Simulation summary

With PBEsol, harmonic, we obtain for AgCuS [Cmcm] (element: Cu) a lowest zone-centre optic phonon frequency in PBEsol (negative values denote imaginary modes) of 34 1/cm, an ω_max(Γ) (PBEsol, no NAC) of 313 1/cm, a PBEsol frequency of the softest cell-doubling mode (negative values denote imaginary modes) of -9 1/cm, a PBEsol minimum phonon frequency ω_min (negative if imaginary, otherwise set to 0) of -9 1/cm and a maximum lattice vibrational frequency at the PBEsol level of 373 1/cm.
With DFT (r2SCAN), we obtain for B₃N₅OSi₂ [Cm, #8] (spin-unpolarized) an enthalpy of formation of -1.53 eV per atom.